Computed values

Ti(CH3CH(CH3)O) adsorbed on Al-terminated γ-TiAl(110) by r2SCAN+rVV10//rev-vdW-DF2 (remark: the same calculation in rev-vdW-DF2 missed its lab check; the energy of spin polarization is rev-vdW-DF2's; the slab's lower magnetic state isn't used) => energy of formation from Ti(s), CH₄(g), H₂O(g) and H₂(g) 0.70 eV
CH₂NH₂ adsorbate on the silicon-terminated (112) face of tetragonal-phase MoSi₂ by optB88-vdW//rev-vdW-DF2 (remark: the same calculation in rev-vdW-DF2 missed its lab check) => ΔEf (vs. CH₄(g), NH₃(g), H₂(g)) 0.34 eV
O interstitial defect in amorphous InGaZnO₄, cooling rate = 3 K/ps, site mean, EF set to the CBM, μ = ½E(O₂) by DD-PBE0 (remark: a learned potential made the glass; not checked against measurements, and a related check on crystals missed) => defect formation energy, q = 0 0.98 eV, defect formation energy, q = -2 -1.71 eV
O interstitial in amorphous In-Ga-Zn-O (In:Ga:Zn = 2:1:3), at a site where it rests at charge 0 as a peroxide ion, with O bonded to Zn at 1.95 Å, Zn at 2.13 Å, In at 2.24 Å, and O bonded to Zn at 2.02 Å, Ga at 2.16 Å, Zn at 2.47 Å, Fermi level at the conduction band minimum, against ½O2 by DFT-HSE06 (remark: a learned potential made the glass; not checked against measurements, and a related check on crystals missed; a single hole may be bound too weakly; one site in one model; a lower form of another sort isn't counted) => defect formation energy, q = -1 0.91 eV
CHCCHCHCO/Mo(110) by rev-vdW-DF2 (remark: this method missed its lab check) => ΔEf (vs. CH₄(g), H₂O(g), H₂(g)) 2.97 eV
interstitial H near Si₃N₄ on polar GaN faces, 2.5 Å into the amorphous Si3N4 from interface 2, the N face, (000-1), of GaN against Si3N4, bonded to 1 N at charge +1, bonded to 1 Si at charge -1, Fermi level at the VBM of GaN, against H2 molecules by DFT-r2SCAN (remark: one site in one model; its depth differs with its charge; not checked against measurements) => formation energy (q = -1) 2.56 eV
CCHCHCHO adsorbed on Ru(10-11) by RPBE//rev-vdW-DF2 (remark: the same calculation in rev-vdW-DF2 missed its lab check) => ΔEf (vs. CH₄(g), H₂O(g), H₂(g)) 4.79 eV
Rh(cyclo[C(CHCH3)CHCHCHCH])(cod) adsorbed on Rh(111), cod: 1,5-cyclooctadiene by optB88-vdW//rev-vdW-DF2 (remark: the same calculation in rev-vdW-DF2 missed its lab check; some starts fell apart, so it may be short-lived) => formation energy with Rh(s), CH₄(g) and H₂(g) as reference states 12.04 eV
Hf(HBr)(NH) on Hf/N-terminated HfN(100) by rev-vdW-DF2 (remark: this method missed its lab check; the program warned about an electronic state; a pose with a barely broken bond is lower; some starts fell apart, so it may be short-lived) => energy of formation from Hf(s), HBr(g), NH₃(g) and H₂(g) -0.55 eV
O vacancy occupied by a single H atom in amorphous In-Ga-Zn-O (In:Ga:Zn = 1:2:1), site-averaged, Fermi level at the conduction band minimum (n-type limit), ½O₂ and ½H₂ references by DFT-r2SCAN (remark: a learned potential made the glass; not checked against measurements; some of its traps are shallow in r2SCAN, and may ionise in a larger cell) => defect formation energy, q = -1 4.72 eV
single vacancy at the (110) surface of face-centered cubic copper, larger supercell (160 sites), unreconstructed surface by DFT-PBEsol (remark: not checked against measurements) => E^f with respect to bulk 0.37 eV
CH₂C adsorbed on the Si-precovered (13.0 nm⁻²), Ni/Si-terminated (111) surface of NiSi, surface cell area 1.16 nm² by optB88-vdW//rev-vdW-DF2 (remark: the same calculation in rev-vdW-DF2 missed its lab check on clean surfaces) => formation energy relative to CH₄(g) and H₂(g) 2.10 eV, change in adsorbate binding energy from the clean surface (positive = weakened, negative = strengthened) 0.20 eV
interstitial O in amorphous In-Ga-Zn oxide (In:Ga:Zn = 2:1:1), at a site where it rests at charge 0 as a peroxide ion, with O bonded to In at 2.25 Å, In at 2.30 Å, In at 2.63 Å, and O bonded to In at 2.18 Å, In at 2.29 Å, In at 2.30 Å, Fermi level at the conduction band minimum, against ½O2 by DD-PBE0 (remark: a learned potential made the glass; not checked against measurements, and a related check on crystals missed; one site in one model; includes a lasting rearrangement of the glass) => defect formation energy, q = 0 1.06 eV, defect formation energy, q = -2 -1.73 eV
extra H atom at an interstitial site near the amorphous Al₂O₃/amorphous In₃GaZn₂O₈ interface, d = 2.1 Å from interface 1 into a-In₃GaZn₂O₈, bonding: 1 O (q = +1), 1 In + 1 Zn (q = -1), EF = VBM of a-In₃GaZn₂O₈, reference: molecular H₂ by DFT-r2SCAN (remark: one site in one model; includes a wider rearrangement of the stack; not checked against measurements) => formation energy (q = +1) -2.37 eV
one added water molecule (whole or as two hydroxyls) in amorphous In-Zn oxide (In:Zn = 2:1), at a site beside a void where it rests at charge 0 as two hydroxyls, with O bonded to Zn at 2.05 Å, In at 2.16 Å, In at 2.22 Å, and O bonded to Zn at 1.93 Å, In at 2.12 Å, Fermi level at the conduction band minimum, against water vapour by DFT-HSE06 (remark: a learned potential made the glass; not checked against measurements, and a related check on crystals missed; without dispersion; one site in one model) => defect formation energy, q = 0 -0.96 eV
adsorbed Ir(C₂H₄)(acac) on the iridium (211) surface, acac: acetylacetonate by optB88-vdW//rev-vdW-DF2 (remark: the same calculation in rev-vdW-DF2 missed its lab check) => energy of formation from Ir(s), CH₄(g), H₂O(g) and H₂(g) 4.44 eV
N on O's site in amorphous Ga-Zn oxide (Ga:Zn = 2:1), at an O site originally bonded to Ga at 1.85 Å, Ga at 2.03 Å, Zn at 2.12 Å, Zn at 2.15 Å, Fermi level at the conduction band minimum, against ½N2 and ½O2 by HSE06 (relaxed in HSE06) (remark: a learned potential made the glass; not checked against measurements, and a related check on crystals missed; one site in one model; includes a lasting rearrangement of the glass) => defect formation energy, q = +1 5.72 eV
Ta(N(CH3)2)2 adsorbed on N-terminated ε-TaN(10-11) by optB88-vdW//rev-vdW-DF2 (remark: the same calculation in rev-vdW-DF2 missed its lab check) => energy of formation from Ta(s), CH₄(g), NH₃(g) and H₂(g) 0.91 eV
F on O's site in amorphous In-Ga-Zn oxide (In:Ga:Zn = 3:2:1), at an O site originally bonded to Ga at 1.86 Å, Ga at 1.95 Å, In at 2.15 Å, Fermi level at the conduction band minimum, against ½F2 and ½O2 by DFT-HSE06 (remark: a learned potential made the glass; not checked against measurements; one site in one model) => defect formation energy, q = -1 0.85 eV
SiCl on Si-terminated CoSi₂(111) with 10.8 O atoms per nm² preadsorbed, surface cell area 1.12 nm² by rev-vdW-DF2 (remark: this method missed its lab check on clean surfaces; the surface itself rearranges; the layer rearranges into a lower form than its reference; an adsorbed state may be short-lived; the layer has a lower arrangement that the search missed; may include a further rebuilding of the surface) => ΔEf (vs. SiH₄(g), HCl(g), H₂(g)) -1.13 eV, change in adsorbate binding energy from the clean surface (positive = weakened, negative = strengthened) 0.35 eV
CHNH₂* on Si-terminated C54-TiSi₂(111) by r2SCAN+rVV10//rev-vdW-DF2 (remark: the same calculation in rev-vdW-DF2 missed its lab check) => ΔEf (vs. CH₄(g), NH₃(g), H₂(g)) 1.37 eV
MoNI adsorbed on Mo/N-terminated β-Mo2N(001) by r2SCAN+rVV10//rev-vdW-DF2 (remark: the same calculation in rev-vdW-DF2 missed its lab check) => energy of formation from Mo(s), HI(g), NH₃(g) and H₂(g) -1.56 eV
N on O's site in amorphous Ga-Zn oxide (Ga:Zn = 1:5), mean over sites, Fermi level at the conduction band minimum, against ½N2 and ½O2 by DFT-r2SCAN (remark: a learned potential made the glass; not checked against measurements, and a related check on crystals missed; a single hole may be bound too weakly) => defect formation energy, q = 0 4.42 eV
Al(CH₂CHCH₂)(CH₃) on Al/Ir-terminated IrAl(110) by RPBE//rev-vdW-DF2 (remark: the same calculation in rev-vdW-DF2 missed its lab check) => formation energy with Al(s), CH₄(g) and H₂(g) as reference states 2.66 eV